When a Ga atom (neighbours O at 1.83, 1.84 and 1.91 Å; H at 1.55 Å; nearest metal Ga at 2.98 Å; 1.55 Å from the defect) at interstitial H (charge -1; as H on metal; nearest metals Ga at 1.6 Å, Zn at 2.2 Å, Zn at 2.8 Å, Ga at 2.9 Å and Ga at 3.0 Å) in amorphous Ga-Zn oxide (Ga:Zn = 5:1) is calculated with LAK on r2SCAN geometries (remark: such values missed their lab check; a learned potential made the glass; usually not the lowest form at this charge), the ⁷¹Ga C_Q is -18.8 MHz and the electric field gradient asymmetry parameter is 0.78.

We ran HSE06 on r2SCAN geometries on a Ga atom (bonded to 4 O; 3.31 Å from the defect) at an O vacancy holding two H (charge +2; as one H on metal and a hydroxyl; the missing O was bonded to 2 Ga and 1 Zn; nearest metals Ga at 1.9 Å, Ga at 2.2 Å, Zn at 2.6 Å, Ga at 3.0 Å and Ga at 3.6 Å) in amorphous In-Ga-Zn oxide (In:Ga:Zn = 1:4:1) (remark: such values missed their lab check; a learned potential made the glass; the sign means little, as η is near 1) and found that its ⁷¹Ga C_Q is -19.5 MHz.

We ran HSE06 on r2SCAN geometries on a Ga atom (bonded to 4 O at 1.81 to 1.86 Å) in non-crystalline Ga-Zn oxide of metal composition Ga:Zn = 2:1 (non-defective cell, melt-quench realization 3) (remark: such values missed their lab check; a learned potential made the glass) and found that its ⁷¹Ga C_Q is -10.4 MHz.

We ran LAK on r2SCAN geometries on a Ga atom (neighbours O at 1.81, 1.85, 1.88 and 1.92 Å; nearest metal Ga at 2.99 Å; 1.99 Å from the defect) at an O vacancy (charge +2; the missing O was bonded to 3 Ga; nearest metals Ga at 2.0 Å, Ga at 2.2 Å, Ga at 2.6 Å, Ga at 3.1 Å and Ga at 3.4 Å) in glassy Ga2O3 (remark: such values missed their lab check; a learned potential made the glass) and found that its ⁷¹Ga C_Q is 17.1 MHz and its electric field gradient asymmetry parameter is 0.61.

We ran LAK on r2SCAN geometries on a Ga atom (bonded to 4 O; 3.50 Å from the defect) at an O vacancy with one H 2.1 Å away (charge -1; as H on metal; the missing O was bonded to 1 In and 2 Ga; the metals nearest to the vacant site are Ga at 1.6 Å, Ga at 1.6 Å, In at 2.3 Å, Ga at 3.5 Å and Ga at 3.8 Å) in amorphous In-Ga-Zn oxide (In:Ga:Zn = 2:3:1) (remark: such values missed their lab check; a learned potential made the glass; metals trap two of the electrons, and in HSE06 such forms are almost never as stable as charge +1) and found that its ⁷¹Ga C_Q is 10.3 MHz.

When a Ga atom (bonded to 4 O at 1.80 to 1.94 Å) (the higher in coupling of 2 such) in amorphous In-Ga oxide (In:Ga = 1:5) (defect-free, quenched sample 5) is calculated with HSE06 on r2SCAN geometries (remark: such values missed their lab check; a learned potential made the glass), the ⁷¹Ga C_Q is 23.5 MHz.

When a Ga atom (bonded to 4 O; 3.59 Å from the defect) at interstitial H (charge -1; as H on metal; nearest metals Ga at 1.6 Å, Zn at 1.7 Å, Zn at 2.7 Å, Ga at 2.7 Å and Ga at 3.2 Å) in non-crystalline Ga-Zn oxide of metal composition Ga:Zn = 1:1 is calculated with LAK on r2SCAN geometries (remark: such values missed their lab check; a learned potential made the glass; usually not the lowest form at this charge; includes a lasting rearrangement of the glass), the ⁷¹Ga C_Q is -18.6 MHz.

We ran HSE06 on r2SCAN geometries on a Ga atom (bonded to 6 O; to 5 O without the defect; 2.99 Å from the defect) at an O vacancy (charge 0; the missing O was bonded to 1 In and 2 Ga; nearest metals Ga at 1.6 Å, In at 1.7 Å, Ga at 1.9 Å, Ga at 3.0 Å and Ga at 3.4 Å) in non-crystalline In-Ga oxide of metal composition In:Ga = 1:2 (remark: such values missed their lab check; a learned potential made the glass) and found that its ⁷¹Ga C_Q is 20.0 MHz.